DFT results

According to r2SCAN+U, NaAgCuF6 (space group P42nm) has a principal EFG component Vzz at the Cu site of -2.19 ×10²¹ V/m², an asymmetry parameter η of the Cu EFG tensor of 0.59, a Cu quadrupolar coupling constant CQ (absolute value) of 11.6 MHz and a maximum copper nuclear quadrupole resonance (NQR) frequency of 6.15 MHz.
At the r²SCAN level, Sr8CrRh3O16 (space group I-42m) shows a principal EFG component Vzz at the Cr site of -1.17 ×10²¹ V/m², an asymmetry parameter η of the Cr EFG tensor of 0.00, a Cr quadrupolar coupling constant CQ (absolute value) of 4.23 MHz and a maximum chromium nuclear quadrupole resonance (NQR) frequency of 2.12 MHz.
At the r2SCAN+U level, LaMoO4 (space group No. 88) shows a principal EFG component Vzz at the La site of -1.65 ×10²¹ V/m², an asymmetry parameter η of the La EFG tensor of 0.00, a La quadrupolar coupling constant CQ (absolute value) of 8.21 MHz, a maximum lanthanum nuclear quadrupole resonance (NQR) frequency of 1.76 MHz, a principal EFG component Vzz at the Mo site of -3.91 ×10²¹ V/m² and an asymmetry parameter η of the Mo EFG tensor of 0.00.
At the r2SCAN+rVV10 level, Ra4SrBr10 (space group No. 87) shows a principal EFG component Vzz at the Ra site of 1.88 ×10²¹ V/m², an asymmetry parameter η of the Ra EFG tensor of 0.79, a principal EFG component Vzz at the Sr site of 0.017 ×10²¹ V/m², an asymmetry parameter η of the Sr EFG tensor of 0.00, a Sr quadrupolar coupling constant CQ (absolute value) of 0.125 MHz and a maximum strontium nuclear quadrupole resonance (NQR) frequency of 0.021 MHz.
According to r2SCAN+rVV10, CsBa2SnS4Cl (space group No. 140) has a principal EFG component Vzz at the Cs site of -1.10 ×10²¹ V/m², an asymmetry parameter η of the Cs EFG tensor of 0.00, a Cs quadrupolar coupling constant CQ (absolute value) of 0.091 MHz, a maximum cesium nuclear quadrupole resonance (NQR) frequency of 0.019 MHz, a principal EFG component Vzz at the Ba site of -1.44 ×10²¹ V/m² and an asymmetry parameter η of the Ba EFG tensor of 0.66.
At the r2SCAN+U+rVV10 level, NaTlFe2I8 (space group No. 12) shows a principal EFG component Vzz at the Fe site of -2.01 ×10²¹ V/m² and an asymmetry parameter η of the Fe EFG tensor of 0.19.
According to r2SCAN+rVV10, AuSCl (space group P-1) has a principal EFG component Vzz at the S site of 17.6 ×10²¹ V/m², an asymmetry parameter η of the S EFG tensor of 0.82, a S quadrupolar coupling constant CQ (absolute value) of 29.5 MHz, a maximum sulfur nuclear quadrupole resonance (NQR) frequency of 16.3 MHz, a principal EFG component Vzz at the Cl site of 27.8 ×10²¹ V/m² and an asymmetry parameter η of the Cl EFG tensor of 0.02.
According to r2SCAN+U, CoInF5 (space group No. 15) has a principal EFG component Vzz at the Co site of -9.43 ×10²¹ V/m², an asymmetry parameter η of the Co EFG tensor of 0.36, a Co quadrupolar coupling constant CQ (absolute value) of 95.8 MHz, a maximum cobalt nuclear quadrupole resonance (NQR) frequency of 20.3 MHz, a principal EFG component Vzz at the In site of -10.5 ×10²¹ V/m² and an asymmetry parameter η of the In EFG tensor of 0.54.
According to r²SCAN, Sc3InB4 (space group No. 47) has a principal EFG component Vzz at the In site of 2.98 ×10²¹ V/m², an asymmetry parameter η of the In EFG tensor of 0.51, an In quadrupolar coupling constant CQ (absolute value) of 55.7 MHz and a maximum indium nuclear quadrupole resonance (NQR) frequency of 9.08 MHz.
According to r²SCAN, Cr2Ni9Cu (space group No. 123) has a principal EFG component Vzz at the Cr site of 0.13 ×10²¹ V/m², an asymmetry parameter η of the Cr EFG tensor of 0.00, a Cr quadrupolar coupling constant CQ (absolute value) of 0.456 MHz, a maximum chromium nuclear quadrupole resonance (NQR) frequency of 0.228 MHz, a principal EFG component Vzz at the Cu site of 0.51 ×10²¹ V/m² and an asymmetry parameter η of the Cu EFG tensor of 0.00.
According to r2SCAN+U, Ni3(O2)4 (space group No. 148) has a principal EFG component Vzz at the Ni site of -1.46 ×10²¹ V/m², an asymmetry parameter η of the Ni EFG tensor of 0.18, a Ni quadrupolar coupling constant CQ (absolute value) of 5.73 MHz and a maximum nickel nuclear quadrupole resonance (NQR) frequency of 2.88 MHz.
At the r2SCAN+rVV10 level, KLi2Bi3Se6 (space group C2/m) shows a principal EFG component Vzz at the K site of -0.95 ×10²¹ V/m², an asymmetry parameter η of the K EFG tensor of 0.67, a K quadrupolar coupling constant CQ (absolute value) of 1.38 MHz, a maximum potassium nuclear quadrupole resonance (NQR) frequency of 0.741 MHz, a principal EFG component Vzz at the Li site of -0.055 ×10²¹ V/m² and an asymmetry parameter η of the Li EFG tensor of 0.61.
According to r²SCAN, CsYBe2F8 (space group No. 155) has a principal EFG component Vzz at the Cs site of 10.0 ×10²¹ V/m², an asymmetry parameter η of the Cs EFG tensor of 0.00, a Cs quadrupolar coupling constant CQ (absolute value) of 0.833 MHz, a maximum cesium nuclear quadrupole resonance (NQR) frequency of 0.179 MHz, a principal EFG component Vzz at the Y site of -8.32 ×10²¹ V/m² and an asymmetry parameter η of the Y EFG tensor of 0.00.
At the r²SCAN level, CaAg2Ge2 (space group No. 139) shows a principal EFG component Vzz at the Ge site of 1.44 ×10²¹ V/m², an asymmetry parameter η of the Ge EFG tensor of 0.00, a Ge quadrupolar coupling constant CQ (absolute value) of 6.84 MHz and a maximum germanium nuclear quadrupole resonance (NQR) frequency of 1.14 MHz.
According to r²SCAN, Mg14AlSb (space group Amm2) has a principal EFG component Vzz at the Al site of 2.33 ×10²¹ V/m², an asymmetry parameter η of the Al EFG tensor of 0.06, an Al quadrupolar coupling constant CQ (absolute value) of 8.25 MHz, a maximum aluminum nuclear quadrupole resonance (NQR) frequency of 2.47 MHz, a principal EFG component Vzz at the Sb site of -4.75 ×10²¹ V/m² and an asymmetry parameter η of the Sb EFG tensor of 0.54.
According to r2SCAN+rVV10, C18H20N2O6S2 (space group No. 5) has a principal EFG component Vzz at the N site of -8.57 ×10²¹ V/m², an asymmetry parameter η of the N EFG tensor of 0.14, a N quadrupolar coupling constant CQ (absolute value) of 4.24 MHz, a maximum nitrogen nuclear quadrupole resonance (NQR) frequency of 3.33 MHz, a principal EFG component Vzz at the S site of -30.4 ×10²¹ V/m² and an asymmetry parameter η of the S EFG tensor of 0.56.
At the r²SCAN level, Cu2TiTe3 (space group C2/m) shows a principal EFG component Vzz at the Ti site of -2.78 ×10²¹ V/m², an asymmetry parameter η of the Ti EFG tensor of 0.08, a Ti quadrupolar coupling constant CQ (absolute value) of 16.6 MHz and a maximum titanium nuclear quadrupole resonance (NQR) frequency of 3.55 MHz.
According to r²SCAN, ZrCo6As4 (space group No. 187) has a principal EFG component Vzz at the Zr site of -3.28 ×10²¹ V/m², an asymmetry parameter η of the Zr EFG tensor of 0.13, a Zr quadrupolar coupling constant CQ (absolute value) of 13.9 MHz and a maximum zirconium nuclear quadrupole resonance (NQR) frequency of 4.17 MHz.
According to r²SCAN, Mn2NiZnN (space group No. 123) has a principal EFG component Vzz at the N site of 1.85 ×10²¹ V/m², an asymmetry parameter η of the N EFG tensor of 0.82, a N quadrupolar coupling constant CQ (absolute value) of 0.914 MHz and a maximum nitrogen nuclear quadrupole resonance (NQR) frequency of 0.873 MHz.
According to r2SCAN+U+rVV10, Ag3MnBr7 (space group Cm) has a principal EFG component Vzz at the Mn site of 0.31 ×10²¹ V/m², an asymmetry parameter η of the Mn EFG tensor of 0.20, a Mn quadrupolar coupling constant CQ (absolute value) of 2.44 MHz and a maximum manganese nuclear quadrupole resonance (NQR) frequency of 0.728 MHz.
According to r²SCAN, BaPt2Cu (space group R3m) has a principal EFG component Vzz at the Ba site of -15.1 ×10²¹ V/m², an asymmetry parameter η of the Ba EFG tensor of 0.00, a Ba quadrupolar coupling constant CQ (absolute value) of 86.1 MHz, a maximum barium nuclear quadrupole resonance (NQR) frequency of 43.0 MHz, a principal EFG component Vzz at the Cu site of 7.19 ×10²¹ V/m² and an asymmetry parameter η of the Cu EFG tensor of 0.00.
According to r²SCAN, RaNb2F11 (space group No. 72) has a principal EFG component Vzz at the Ra site of -17.5 ×10²¹ V/m², an asymmetry parameter η of the Ra EFG tensor of 0.61, a principal EFG component Vzz at the Nb site of -10.4 ×10²¹ V/m², an asymmetry parameter η of the Nb EFG tensor of 0.86, a Nb quadrupolar coupling constant CQ (absolute value) of 80.8 MHz and a maximum niobium nuclear quadrupole resonance (NQR) frequency of 12.6 MHz.
According to r2SCAN+rVV10, Tl3RuBr7 (space group P1) has a principal EFG component Vzz at the Ru site of 13.1 ×10²¹ V/m², an asymmetry parameter η of the Ru EFG tensor of 0.08, a Ru quadrupolar coupling constant CQ (absolute value) of 145 MHz and a maximum ruthenium nuclear quadrupole resonance (NQR) frequency of 43.5 MHz.
At the r2SCAN+U+rVV10 level, TiGeO3 (space group No. 148) shows a principal EFG component Vzz at the Ti site of 1.71 ×10²¹ V/m², an asymmetry parameter η of the Ti EFG tensor of 0.00, a Ti quadrupolar coupling constant CQ (absolute value) of 10.2 MHz, a maximum titanium nuclear quadrupole resonance (NQR) frequency of 2.18 MHz, a principal EFG component Vzz at the Ge site of -13.7 ×10²¹ V/m² and an asymmetry parameter η of the Ge EFG tensor of 0.00.
At the r2SCAN+rVV10 level, AgInZrTe3 (space group No. 11) shows a principal EFG component Vzz at the Zr site of -3.94 ×10²¹ V/m², an asymmetry parameter η of the Zr EFG tensor of 0.19, a Zr quadrupolar coupling constant CQ (absolute value) of 16.8 MHz and a maximum zirconium nuclear quadrupole resonance (NQR) frequency of 5.00 MHz.
According to r²SCAN, Y4InCBi (space group No. 63) has a principal EFG component Vzz at the Bi site of -17.7 ×10²¹ V/m², an asymmetry parameter η of the Bi EFG tensor of 0.08, a Bi quadrupolar coupling constant CQ (absolute value) of 181 MHz and a maximum bismuth nuclear quadrupole resonance (NQR) frequency of 30.1 MHz.
According to r²SCAN, Ta3AsTe3 (space group No. 176) has a principal EFG component Vzz at the Ta site of -5.38 ×10²¹ V/m², an asymmetry parameter η of the Ta EFG tensor of 0.48, a Ta quadrupolar coupling constant CQ (absolute value) of 413 MHz, a maximum tantalum nuclear quadrupole resonance (NQR) frequency of 86.3 MHz, a principal EFG component Vzz at the As site of 0.56 ×10²¹ V/m² and an asymmetry parameter η of the As EFG tensor of 0.00.
At the r²SCAN level, Hf2MoFe3 (space group No. 166) shows a principal EFG component Vzz at the Hf site of 4.81 ×10²¹ V/m², an asymmetry parameter η of the Hf EFG tensor of 0.00, a Hf quadrupolar coupling constant CQ (absolute value) of 392 MHz, a maximum hafnium nuclear quadrupole resonance (NQR) frequency of 84.0 MHz, a principal EFG component Vzz at the Mo site of -2.75 ×10²¹ V/m² and an asymmetry parameter η of the Mo EFG tensor of 0.00.
At the r2SCAN+rVV10 level, RaCeAgSe3 (space group No. 63) shows a principal EFG component Vzz at the Ag site of -2.66 ×10²¹ V/m², an asymmetry parameter η of the Ag EFG tensor of 0.55, a principal EFG component Vzz at the Ra site of -0.89 ×10²¹ V/m² and an asymmetry parameter η of the Ra EFG tensor of 0.02.
At the r²SCAN level, La3Mg4Sn4 (space group Immm) shows a principal EFG component Vzz at the Mg site of -0.72 ×10²¹ V/m², an asymmetry parameter η of the Mg EFG tensor of 0.10, a Mg quadrupolar coupling constant CQ (absolute value) of 3.46 MHz and a maximum magnesium nuclear quadrupole resonance (NQR) frequency of 1.04 MHz.
At the r²SCAN level, SrAu3Ge2 (space group C2/m) shows a principal EFG component Vzz at the Sr site of 2.24 ×10²¹ V/m², an asymmetry parameter η of the Sr EFG tensor of 0.91, a Sr quadrupolar coupling constant CQ (absolute value) of 16.5 MHz and a maximum strontium nuclear quadrupole resonance (NQR) frequency of 2.56 MHz.
At the r²SCAN level, Sr2MgPd4Al3 (space group No. 115) shows a principal EFG component Vzz at the Sr site of -1.41 ×10²¹ V/m², an asymmetry parameter η of the Sr EFG tensor of 0.63, a Sr quadrupolar coupling constant CQ (absolute value) of 10.4 MHz, a maximum strontium nuclear quadrupole resonance (NQR) frequency of 1.68 MHz, a principal EFG component Vzz at the Mg site of 1.13 ×10²¹ V/m² and an asymmetry parameter η of the Mg EFG tensor of 0.00.